Calculated properties

Task: estimate the ωB97M-V/SMD//B3LYP-D4 result for the first TS of aqueous H2O2-mediated Zn-Se bond oxidation in the ZnSe model cluster Zn(OH)(H2O)2-SeH (3 further explicit waters, etchant at 1 mol/L, multistep oxidation; at this point: Zn-O forms).
Answer: WBI(Zn–Se_leaving) 0.42, central Zn atomic charge (IAO) 1.45 e and IAO-derived partial atomic charge on the Se being displaced -0.71 e